LC-ωPBE-D3(BJ)/SMD//B3LYP-D4 predicts that the aqueous cleavage of the Ge-Ge bond of Ge(OGeH3)3-GeH3 (a cluster model of germanium under its native oxide) by HF (explicit solvation by 3 further H2O, 1 mol dm⁻³ etchant, by an associative mechanism) (remark: this method missed its lab check) has a Gibbs energy of the product complex relative to the separated reactants (25 °C) of 15.1 kJ/mol.
LC-ωPBE-D3(BJ)/SMD//B3LYP-D4 gives the aqueous cleavage of the In-O bond of In(OH)2(H2O)-OSi(OH)3 (a cluster model of a silicate of In) by HCl (3 further explicit waters, etchant at 1 mol/L, its parts already together, a path on which the metal first binds the new group) (remark: this method missed its lab check; includes the metal's uptake of water; the metal may hold too few waters; forms with a further bridge, which can be much lower, were left out) a Gibbs energy of the product complex relative to the separated reactants (25 °C) of -76.8 kJ/mol.
r²SCAN-D4/SMD//B3LYP-D4 predicts that the aqueous cleavage of the Si-O bond of Si(OH)F2-OSiH3 (a cluster model of SiO2) by water (1 further explicit water, in pure water, associative path) (remark: this method missed its lab check) has a Gibbs energy of the product complex relative to the separated reactants (25 °C) of 13.2 kJ/mol.
PBE0-D3(BJ)/SMD//B3LYP-D4 gives Si–O bond cleavage in Si(OSiH$_3$)$_3$-OSiH$_3$ (SiO$_2$ cluster model) by two HF molecules in aqueous solution (3 more waters included explicitly, 1 mol dm⁻³ etchant with its components already associated, proceeds associatively) (remark: this method missed its lab check) a Gibbs energy of the product complex relative to the separated reactants (25 °C) of 35.5 kJ/mol.
LC-ωPBE-D3(BJ)/SMD//B3LYP-D4 predicts that the aqueous cleavage of the Si-O bond of Si(OH)2F-OSi(OH)3 (a cluster model of SiO2) by HF (6 further explicit waters, etchant at 1 mol/L, associative path) (remark: this method missed its lab check) has a Gibbs energy of the product complex relative to the separated reactants (25 °C) of 20.1 kJ/mol.
DLPNO-CCSD(T)/CBS//B3LYP-D4 plus ωB97M-V/SMD solvation gives the NH$_3$-facilitated reaction of water with SiF$_3$-SiH$_3$ (a silicon cluster model) that breaks the Si–Si bond in aqueous solution (explicit solvation by 3 further H2O, 1 mol dm⁻³ etchant, by an associative mechanism) (remark: this method missed its lab check) a Gibbs energy of the product complex relative to the separated reactants (25 °C) of -139.1 kJ/mol.
r²SCAN-D4/SMD//B3LYP-D4 gives the aqueous cleavage of the Si-H bond of Si(CH3)3-H (a cluster model of hydrogen-rich SiC or SiCO) by F⁻ (3 further explicit waters, etchant at 1 mol/L, associative path) (remark: this method missed its lab check) a Gibbs energy of the product complex relative to the separated reactants (25 °C) of -2.2 kJ/mol.
ωB97M-V/C-PCM//B3LYP-D4 gives aqueous F⁻ cleavage of the B-N bond of the B(NH$_2$)$_2$-NHB(NH$_2$)$_2$ cluster, a model of boron nitride (explicit solvation by 3 further H2O, 1 mol dm⁻³ etchant, by an associative mechanism) (remark: this method missed its lab check) a Gibbs energy of the product complex relative to the separated reactants (25 °C) of 61.0 kJ/mol.
ωB97M-V/C-PCM//B3LYP-D4 gives Si–Si bond cleavage in the silicon cluster model SiF$_3$-SiF$_3$ by OH⁻ in aqueous solution (explicit solvation by 3 further H2O, 1 mol dm⁻³ etchant, by an associative mechanism) (remark: this method missed its lab check) a Gibbs energy of the product complex relative to the separated reactants (25 °C) of -223.4 kJ/mol.
PBE0-D3(BJ)/SMD//B3LYP-D4 gives H$_3$O⁺-assisted cleavage of the Si–O bond by H$_3$PO$_4$ in water for the Si(OSiH$_3$)$_2$F-OSiH$_3$ cluster model of SiO$_2$ (3 more waters included explicitly, 1 mol dm⁻³ etchant with its components already associated, proceeds associatively) (remark: this method missed its lab check) a Gibbs energy of the product complex relative to the separated reactants (25 °C) of 38.7 kJ/mol.
ωB97M-V/SMD//B3LYP-D4 gives H$_2$O$_2$-mediated cleavage of the Hf–N bond in aqueous solution (O–O bond preserved, oxidised hafnium nitride surface modelled as a HfF$_3$-NH$_2$ cluster) (3 additional explicit water molecules, 1 M etchant, pathway in which the metal first binds the incoming group) (remark: this method missed its lab check; includes the metal's uptake of water; the metal may hold too few waters) a Gibbs energy of the product complex relative to the separated reactants (25 °C) of -166.7 kJ/mol.
r²SCAN-D4/SMD//B3LYP-D4 gives the cleavage of the Si–Si bond in the Si cluster model SiH(SiH$_3$)$_2$-SiH$_3$ by aqueous HF$_2$⁻ (explicit solvation by 2 further H2O, 1 mol dm⁻³ etchant, by an associative mechanism) (remark: this method missed its lab check) a Gibbs energy of the product complex relative to the separated reactants (25 °C) of -38.1 kJ/mol.